Computed values

At the SCAN0 level, InAsS₃Se [P1, No. 1] shows a theoretical energy gap of 3.67 eV.
At the optB88-vdW level, Sn5Si3Ge8 [Pm] shows a polycrystalline shear modulus in the Voigt-Reuss-Hill approximation of 31.36 GPa, an isotropic Young's modulus in the Voigt–Reuss–Hill (VRH) scheme of 77.17 GPa, an isotropic Poisson ratio (VRH) of 0.231 and an estimated Vickers hardness (empirical correlation) of 4.735 GPa.
According to MACE-MPA-0 (machine-learned potential), Co₂RhNiAgAl₅ [Amm2, No. 38] has a formation energy of -0.56 eV atom⁻¹.
At the HSE12s level, a neutral Pt monovacancy (site 2 of 3) in Pt₃B [P222₁, No. 17] (32-atom cell) shows a mean density of states in a window of roughly ±0.4 eV centred on E_F of 0.340 states/eV per atom.
At the DFT-LDA level, neutral Ti on the Al site in CuAlTiS₄ [Imma, No. 74] (28-atom cell) shows a mean density of states in a window of roughly ±0.4 eV centred on E_F of 0.337 states/eV per atom.
At the AM05 level, In substituting for Au in BaMgAu₂Ga [I-4m2, No. 119] (1 in 10) shows a mean density of states in a window of roughly ±0.4 eV centred on E_F of 0.527 states/eV per atom.
According to r2SCAN+D3(BJ)-ATM, the (110) facet of Zr₂RuZn [P4/mmm, No. 123] (11.5 Å film) has a work function φ of 4.09 eV.
At the PET-OMat-S+D3(BJ) (machine-learned potential) level, Hf₄Ir₃RhAs₄ [P-43m, No. 215] shows a formation energy of -0.89 eV atom⁻¹.
According to r2SCAN meta-GGA, Ta₂Nb₂MoP₅ [P-6m2, No. 187] has a lattice parameter along the a axis of 3.308 angstrom and a unit-cell edge length c of 16.45 angstrom.
At the r2SCAN meta-GGA level, Sn substituting for Hf in HfTe₃ [P2₁/m, No. 11] (25% Sn) shows a mean density of states in a window of roughly ±0.4 eV centred on E_F of 0.440 states/eV per atom.
At the PET-OMat-S (machine-learned potential) level, ordered MgSe₀.₅S₀.₅ [P-4m2, No. 115] shows a bulk modulus of 49 GPa.
According to HSE06 hybrid DFT, a neutral Bi-on-As antisite in Sc4AsSb2Bi [P2/m] (32-atom cell, from the pure elements) (remark: doubtful: it includes the strain energy of another functional's geometry) has a defect formation enthalpy ΔH_f of 1.25 eV.